Simulation summary

| Compound | Space group | System | Method | Remark | Result |
|---|---|---|---|---|---|
| ordered W₀.₇₅Mo₀.₂₅Se₂ | Imm2 | -1% biaxial strain parallel to (001) | PBE+D3(BJ) | - | hole mass (harmonic mean over directions) 0.838 m_e; energy relative to the unstrained cell 1.919 meV/atom; mean in-plane stress, positive in tension -1.498 GPa |
| InGaN2 | P3m1 | - | PBE | - | lattice constant a 3.398 Å; lattice constant c 5.562 Å; density 6.345 g/cm³; mean distance to the nearest neighbour 2.017 Å; shortest distance from Ga to its first shell of neighbours 1.946 Å; longest distance from Ga to its first shell of neighbours 2.051 Å |
| ordered In₀.₄Al₀.₆N | R3m | +2% (0001) biaxial strain, out-of-plane dimension fixed | PBEsol | - | hole mass (harmonic mean over directions) 0.485 m_e; energy relative to the unstrained cell 11.59 meV/atom; mean in-plane stress, positive in tension 7.349 GPa |
| AgLiClBr | P3m1 | - | PBE | without LO-TO splitting | highest zone-center phonon 272 cm-1 |